IrNi2Ge (space group No. 123) by PBEsol+DMFT -> largest lasting moment of a d shell in the paramagnet 0.148 μB, largest instantaneous moment of a d shell 1.028 μB
Fe3Al2 (space group No. 43), (010) surface, 9.2 Å thick by PBEsol+DMFT -> largest lasting moment of a d shell in the paramagnet 2.182 μB, largest instantaneous moment of a d shell 2.512 μB
CaCr2HfO6 (space group R3) by PBEsol+DMFT -> largest lasting moment of a d shell in the paramagnet 2.910 μB, largest instantaneous moment of a d shell 3.051 μB
Mn2Ge (space group No. 194), point defect Ag_Mn (11-fold site), dopant: Ag, 25% by PBEsol+DMFT -> largest lasting moment of a d shell in the paramagnet 3.626 μB, largest instantaneous moment of a d shell 3.754 μB
CoPdAs6 (space group No. 12) by PBEsol+DMFT -> largest lasting moment of a d shell in the paramagnet 0.150 μB, largest instantaneous moment of a d shell 1.341 μB, mass enhancement of the quasiparticles 1.101
Ni2CuIn (space group I-4m2) by PBEsol+DMFT -> largest lasting moment of a d shell in the paramagnet 0.131 μB, largest instantaneous moment of a d shell 0.974 μB
LaCoNiAs2 (space group I-4m2), (100) surface, 8.1 Å film by PBEsol+DMFT -> largest lasting moment of a d shell in the paramagnet 0.482 μB, largest instantaneous moment of a d shell 1.449 μB, mass enhancement of the quasiparticles 1.400
BaVSnF6 (space group No. 1), point defect Ba_i[0], 27 atoms/cell by PBEsol+DMFT -> largest lasting moment of a d shell in the paramagnet 2.954 μB, largest instantaneous moment of a d shell 3.006 μB
FeCo3Al4 (space group P4/mmm), Ir substituting for Co (site 2 of 2), 1 in 12 by PBEsol+DMFT -> largest lasting moment of a d shell in the paramagnet 0.519 μB, largest instantaneous moment of a d shell 1.690 μB
Fe3S (space group No. 82) by PBEsol+DMFT -> largest lasting moment of a d shell in the paramagnet 1.426 μB, largest instantaneous moment of a d shell 2.183 μB, mass enhancement of the quasiparticles 2.626
Cu2Sb-type MnAlGe (space group No. 129), point defect Ni_Ge, dopant: Ni, 25% by PBEsol+DMFT -> largest lasting moment of a d shell in the paramagnet 1.946 μB, largest instantaneous moment of a d shell 2.593 μB
MnSnIn4S8 (space group No. 160), point defect S_i[0], 28 atoms/cell by PBEsol+DMFT (remark: not the ground state) -> largest lasting moment of a d shell in the paramagnet 2.534 μB, largest instantaneous moment of a d shell 2.882 μB
ScCo4Au (space group No. 216), point defect Sc_Au[0], 24 atoms/cell by PBEsol+DMFT -> largest lasting moment of a d shell in the paramagnet 0.695 μB, largest instantaneous moment of a d shell 1.550 μB
LuScPd2 (space group No. 71) by PBEsol+DMFT -> largest lasting moment of a d shell in the paramagnet 0.000 μB, largest instantaneous moment of a d shell 0.760 μB, mass enhancement of the quasiparticles 1.007
Ca2VO3 (space group No. 12), point defect Va_O[0] (next to 3 Ca and 3 V), 48 atoms/cell by PBEsol+DMFT -> largest lasting moment of a d shell in the paramagnet 2.983 μB, largest instantaneous moment of a d shell 3.090 μB
cubic perovskite TlMnCl3 (space group Pm-3m) by PBEsol+DMFT -> largest lasting moment of a d shell in the paramagnet 4.855 μB, largest instantaneous moment of a d shell 4.869 μB